{"compound": "Pd4Au5", "space_group": "Immm", "system": "(010) surface, 8.5 Å film", "method": "r2SCAN+SOC", "DOS near E_F (about ±0.2 eV) [states/eV per atom]": 0.792}
{"compound": "hafnium chromium nitride (Hf₂CrN₃)", "space_group": "I4/mmm, No. 139", "method": "GGA-PBEsol", "DOS near E_F (about ±0.2 eV) [states/eV per atom]": 0.350, "spin polarization near E_F [%]": 6.09, "shear modulus (VRH average) [GPa]": 150.1, "Young's modulus (Voigt–Reuss–Hill average) [GPa]": 374.8, "C11 [GPa]": 450.9, "C12 [GPa]": 167.4}
{"compound": "Sr₂AgZn intermetallic", "space_group": "P4/mmm, No. 123", "system": "(110) face, 5.4 Å film", "method": "GGA-PBEsol", "DOS near E_F (about ±0.2 eV) [states/eV per atom]": 0.891}
{"compound": "Ti5PdSb2", "space_group": "I4/mcm", "system": "(101) surface, 11.5 Å film", "method": "r2SCAN+SOC", "DOS near E_F (about ±0.2 eV) [states/eV per atom]": 1.129}